{"compound": "RhIrSe6", "space_group": "P-1", "method": "r²SCAN", "electric field gradient Vzz at Ir [×10²¹ V/m²]": 7.67, "iridium electric field gradient (EFG) asymmetry parameter": 0.73, "Ir quadrupolar coupling magnitude [MHz]": 151, "highest nuclear quadrupole resonance frequency of iridium [MHz]": 82.0}
{"compound": "RbK6O2", "space_group": "P-1", "method": "r2SCAN+rVV10", "magnetization M [μ_B/atom]": 0.00}
{"compound": "intermetallic W3MnIr4", "space_group": "I4/mmm", "system": "193Ir Mössbauer resonance", "method": "r²SCAN", "ΔEQ(Ir) [mm/s]": 0.25, "electric field gradient Vzz at Ir [×10²¹ V/m²]": 1.43, "iridium electric field gradient (EFG) asymmetry parameter": 0.85}
{"compound": "YAsTe", "space_group": "Pnma", "method": "HSE06+SOC", "relaxation-time-normalized electrical conductivity of the undoped crystal parallel to the a axis at room temperature [×10¹⁸ per Ω m s]": 20, "relaxation-time-normalized electrical conductivity of the undoped crystal parallel to the a axis at 600 K [×10¹⁸ per Ω m s]": 20, "relaxation-time-normalized electrical conductivity of the undoped crystal parallel to the a axis at 900 K [×10¹⁸ per Ω m s]": 20}
{"compound": "GeTa2O6", "space_group": "Cc", "system": "Ta on Ge's site, in the growth that favours it most", "method": "r2SCAN with HSE06 band edges", "formation energy (charge +2, Fermi level at VBM) [eV]": -0.23}
{"compound": "V2FeRu", "space_group": "P4/mmm", "method": "r2SCAN+SOC", "μ_orb of Fe (spins ∥ c) [μ_B]": 0.035, "orbital magnetic moment of iron with spins along the a axis [μ_B]": 0.036}
{"compound": "NbN(10-10) [P-6m2]/GeTe(11-20) [R3m]", "method": "r2SCAN+rVV10 with HSE06 band edges", "remark": "this method failed a lab check: a barrier's change between two metals on one substrate", "p-SBH [eV]": -0.28}
{"compound": "mercury cadmium selenide (HgCdSe2)", "space_group": "I-42d", "method": "r2SCAN+rVV10", "electric field gradient Vzz at Hg [×10²¹ V/m²]": 0.196, "mercury electric field gradient (EFG) asymmetry parameter": 0.00, "Hg quadrupolar coupling magnitude [MHz]": 1.83, "highest nuclear quadrupole resonance frequency of mercury [MHz]": 0.915}
{"compound": "Sc2Ba3O5F2", "space_group": "I4/mmm", "system": "free carriers (electrons)", "method": "HSE06+SOC", "Seebeck coefficient (1e+18 cm⁻³ doping, 600 K) [uV/K]": -586, "Seebeck coefficient (1e+19 cm⁻³ doping, 600 K) [uV/K]": -389, "Seebeck coefficient (1e+20 cm⁻³ doping, 600 K) [uV/K]": -208, "Seebeck coefficient (1e+21 cm⁻³ doping, 600 K) [uV/K]": -109}
{"compound": "HgICl2", "space_group": "P-1", "method": "r2SCAN+rVV10 shifted to the HSE06 gap", "n∞": 3.36, "index of refraction n for 589 nm light": 1.32}
{"compound": "intermetallic Sr3Au", "space_group": "P4/mmm", "method": "r²SCAN", "worst-axis ρ0λ [×10⁻¹⁶ Ω m²]": 42.7}
{"compound": "ZnInGaO4", "space_group": "R3m", "system": "Hf on In's site", "method": "r2SCAN with HSE06 band edges", "remark": "further charges may be stable", "transition level ε(+/0) measured from the VBM [eV]": 2.98}
{"compound": "scandium gallium arsenide (Sc6GaAs2)", "space_group": "P-62m", "method": "r²SCAN", "spin-wave stiffness [meV Å²]": 585, "exchange stiffness constant [pJ/m]": 7.6}
{"compound": "intermetallic Cu7Ag", "space_group": "C2/m", "method": "r²SCAN", "lowest plasmon frequency [eV]": 9.53}
{"compound": "Ce2OBr3", "space_group": "C2/m", "method": "r2SCAN+rVV10", "mean Ce Bader volume [Å^3]": 21.8, "mean O Bader volume [Å^3]": 14.4, "mean Br Bader volume [Å^3]": 35.2}
{"compound": "monoclinic HfO2", "system": "niobium substitutional on hafnium (Nb_{Hf}), at the defect's most favorable μ limit", "method": "r2SCAN with HSE06 band edges", "midgap formation energy [eV]": -0.53}
{"compound": "anti-Ruddlesden-Popper Ca4Sb2O", "space_group": "I4/mmm", "system": "interstitial O", "method": "DD-RSH-CAM", "remark": "further charges may be stable", "transition level ε(0/2-) measured from the VBM [eV]": 0.99, "transition level ε(0/2-) measured down from the CBM [eV]": 0.74}
{"compound": "intermetallic La4Mg3Fe", "space_group": "P4/mmm", "method": "r²SCAN", "enthalpy of formation [eV atom⁻¹]": 0.00}
{"compound": "As(0001) [R-3m]/SiO2(101) [I-42d] junction", "method": "r2SCAN+rVV10", "remark": "this method failed a lab check: work of separation", "separation work [J/m2]": 0.17}
{"compound": "Al0.8Sc0.2O1.5/GaN", "method": "r²SCAN", "remark": "a learned potential made the glass", "density ρ of the insulating film [g/cm3]": 3.161, "optical permittivity of the dielectric": 3.013}
{"compound": "yttrium zirconium oxide (Y6ZrO12)", "space_group": "R-3", "method": "r²SCAN", "enthalpy of formation [eV atom⁻¹]": -3.58}
{"compound": "Na6IrO6", "space_group": "R-3", "method": "r²SCAN", "electric field gradient Vzz at Ir [×10²¹ V/m²]": 0.026, "iridium electric field gradient (EFG) asymmetry parameter": 0.00}
{"compound": "Fm-3m PbS(100) on F-43m ZnS(110)", "method": "r2SCAN+rVV10 with HSE06 band edges", "remark": "this method missed its lab check", "conduction band discontinuity ΔEc (positive if higher in PbS) [eV]": -1.40}
{"compound": "Pb2BO3F", "space_group": "P6_3/m", "system": "300 K", "method": "r²SCAN", "heat-capacity-weighted anharmonic linewidth (% of frequency)": 6.1}